Simulation summary

compound, space group, functional, remark, highest zone-center phonon [cm⁻¹]
Ga₂Al₂N₃P, "Cmm2, no. 35", PBEsol, without LO-TO splitting, 597
CdHgZnSe₃, "P3m1, no. 156", Stillinger-Weber (force field), without LO-TO splitting, 314
In₄As₂NP, "Cm, no. 8", r2SCAN, without LO-TO splitting, 458
KZnSb, "P6₃/mmc, no. 194", r2SCAN, without LO-TO splitting, 208